| Crystal | Symmetry | Case | Method | Remark | Result |
|---|---|---|---|---|---|
| indium phosphide | #216 | In-site Ti at the 90° P-core Shockley partial, Burgers vector 1/6⟨112⟩, line along ⟨110⟩, glide plane (111), core structure: glide set, with the double-period reconstruction, one defect per 16.7 Å of line | DFT (r2SCAN) | - | d_NN(Ti), bulk, q = 0 2.46 angstrom; q_Löwdin(Ti), bulk, defect charge 0 0.94 e; Hirshfeld moment on the Ti atom in the bulk crystal (q = 0) 0.85 Bohr magnetons; defect-induced volume change upon relaxation in the bulk, charge 0 -6.0 Å^3 |
| silicon | #227 | 90° Shockley partial dislocation with an Ti interstitial, Burgers vector 1/6⟨112⟩, line along ⟨110⟩, glide plane (111), core structure: glide set, with the single-period reconstruction, one defect per 15.4 Å of line | DFT (r2SCAN) | - | d_NN(Ti), bulk, q = +1 2.47 angstrom; q_Löwdin(Ti), bulk, defect charge +1 0.51 e; Hirshfeld moment on the Ti atom in the bulk crystal (q = +1) 1.41 Bohr magnetons |
| an extra Ti atom in amorphous LaAlO3 | - | charge 0, mean over cells' lowest sites | DFT (r2SCAN) | this method missed its lab check; a learned potential made the glass; charge or spin leaves the guest in some cells | d_min(Ti–X), X = any neighbouring atom 1.93 angstrom |
| Ti interstitial in carbon-doped oxide (SiCOH) with CH3:Si = 2:3 | - | net charge +1, mean of per-cell minimum-energy sites | DFT (r2SCAN) | this method missed its lab check; the glass is a bond-switching model | d_min(Ti–X), X = any neighbouring atom 1.77 angstrom |